First-principles data

1. Mg₅Zn₂In (Fmmm, no. 69), neutral oxygen interstitial defect (Oᵢ), 32-atom supercell, elemental reference states: DFT (r2SCAN) ΔEf -4.47 eV
2. BaSrCuGe, (112̄0)-oriented film, thickness t ≈ 9 Å (ordered-cell indices), La substitution at the outermost Ba sites: DFT (r2SCAN) (remark: doubtful) electron work function 2.89 eV